Calculated properties

Q: What does r²SCAN give for orthorhombic lead calcium oxide PbCaO<sub>2</sub> (Pmma, no. 51)?
A: The electron band mass is 0.27 mₑ.

Q: What does SCAN give for Nowotny–Juza lithium zinc phosphide (under uniaxial strain of +1.5% in the [110] direction)?
A: The electron band mass is 0.33 mₑ.

Q: What does mBJ give for Sc2AsPO8 (I-4m2) (-0.75% biaxial strain in the (001) plane)?
A: The electron band mass is 0.89 mₑ.

Task: estimate the r2SCAN+rVV10 result for trigonal ScGe<sub>2</sub>SbS<sub>5</sub> (P3m1, no. 156) (remark: doubtful).
Answer: electron band mass 0.82 mₑ

Task: estimate the revPBE result for monoclinic Ti<sub>3</sub>GeO<sub>8</sub> (Cm, no. 8) (under biaxial strain of +3% in the (100) plane).
Answer: electron band mass 0.84 mₑ

Q: What does r²SCAN give for monoclinic Zn<sub>3</sub>PbSe<sub>2</sub>Te<sub>2</sub> (Pm, no. 6)?
A: The electron band mass is 0.30 mₑ.

Task: estimate the GGA-PBEsol result for monoclinic ordered Ga<sub>0.5</sub>Al<sub>1.5</sub>O<sub>3</sub> (Cm, no. 8) (+1.2% shear deformation between [100] and [010]).
Answer: electron band mass 0.36 mₑ

Task: estimate the PBEsol+D3(BJ) result for InGa2AlO6 (Cm).
Answer: electron band mass 0.24 mₑ

Task: estimate the GGA-PBEsol result for Mg3CdSnSiO8 (R3m).
Answer: electron band mass 0.29 mₑ

Task: estimate the GGA-PBE result for trigonal SnHfS<sub>3</sub>Se (P3m1, no. 156) (under uniaxial strain of +2.4% in the [1-100] direction).
Answer: electron band mass 0.47 mₑ

Q: What does GGA-PBEsol give for tetragonal LaSiGeTaO<sub>8</sub> (I-4m2, no. 119) (remark: doubtful)?
A: The electron band mass is 2.00 mₑ.

Task: estimate the PBE+D3(BJ) result for W4Se7Te (Cm) (+1.6% uniaxial strain along [010]) (remark: doubtful).
Answer: electron band mass 0.49 mₑ

Q: What does GGA-PBEsol give for trigonal lanthanum bismuth aluminum oxide LaBiAl<sub>2</sub>O<sub>6</sub> (P-3m1, no. 164)?
A: The electron band mass is 0.46 mₑ.

Task: estimate the rev-vdW-DF2 result for monoclinic Ge4SSeTe2 (Pm, no. 6).
Answer: electron band mass 0.33 mₑ

Task: estimate the vdW-DF-cx result for trigonal ordered ZrS<sub>1.5</sub>Se<sub>0.5</sub> (P3m1, no. 156).
Answer: electron band mass 0.65 mₑ

Task: estimate the GGA-PBEsol result for Pb3HfTi2O9 (Cm) (remark: doubtful).
Answer: electron band mass 0.85 mₑ

In the lab, unstrained ZnS (phase not stated) shows an electron mass of 0.28 m_e (300 K).
Q: What does GGA-PBEsol give for 18R-zinc monosulfide (under uniaxial strain of -0.5% in the [0001] direction)?
A: The electron band mass is 0.17 mₑ.

Measurements on unstrained TiO2 (anatase, I41/amd) find an electron mass of 1 m_e (approximate).
Task: estimate the DFT-LDA result for TiO2(B) (C2/m) (+2.4% uniaxial strain along [010]).
Answer: electron band mass 2.15 mₑ

Q: What does GGA-PBEsol give for tetragonal strontium aluminum zirconium oxide SrAl<sub>2</sub>ZrO<sub>6</sub> (I-42m, no. 121) (at a pressure of 2.5 GPa)?
A: The electron band mass is 1.23 mₑ.

Task: estimate the r²SCAN result for rhombohedral cesium mercury nickel fluoride Cs<sub>4</sub>HgNi<sub>3</sub>F<sub>12</sub> (R-3m, no. 166) (remark: doubtful).
Answer: electron band mass 0.73 mₑ

Task: estimate the WC result for trigonal magnesium zinc oxide Mg<sub>2</sub>ZnO<sub>3</sub> (P-3m1, no. 164) (under biaxial strain of +1% in the (11-20) plane).
Answer: electron band mass 0.30 mₑ

Q: What does TASK give for B1 magnesium monosulfide (under biaxial strain of +0.75% in the (111) plane)?
A: The electron band mass is 0.39 mₑ.

Task: estimate the DFT-LDA result for trigonal ordered Sn<sub>0.5</sub>Ge<sub>0.5</sub>S<sub>2</sub> (P-3m1, no. 164).
Answer: electron band mass 0.38 mₑ

Task: estimate the GGA-PBEsol result for tetragonal barium gallium hafnium oxide BaGa<sub>2</sub>HfO<sub>6</sub> (I-42m, no. 121).
Answer: electron band mass 0.40 mₑ

Task: estimate the PBE+D3(BJ) result for trigonal Al<sub>4</sub>TeSe<sub>2</sub>S (P3m1, no. 156).
Answer: electron band mass 0.68 mₑ

Q: What does GGA-PBEsol give for KH2PO3Te (Cm) (+2.4% uniaxial strain along [010], other dimensions held)?
A: The electron band mass is 0.57 mₑ.

Q: What does GGA-PBE give for monoclinic YLiO<sub>2</sub>?
A: The electron band mass is 0.48 mₑ.

Q: What does GGA-PBE give for beta-salt of tartar?
A: The electron band mass is 0.60 mₑ.

Q: What does GGA-PBE give for trigonal Lu<sub>2</sub>Ge<sub>2</sub>O<sub>5</sub> (P-3m1, no. 164) (at a pressure of 8 GPa)?
A: The electron band mass is 0.35 mₑ.

Task: estimate the r2SCAN+D3(BJ) result for Sn5S3Se7 (Cm).
Answer: electron band mass 0.32 mₑ

Q: What does GGA-PBEsol give for CaPbSn2O6 (P4mm) (on the lattice of CaPbTi2O6)?
A: The electron band mass is 0.33 mₑ.

Task: estimate the GGA-PBEsol result for monoclinic BiMgSbSe<sub>4</sub> (C2/m, no. 12) (under uniaxial strain of +1% in the [100] direction) (remark: doubtful: the differences between the cells may be largely numerical noise or rounding).
Answer: electron band mass 0.27 mₑ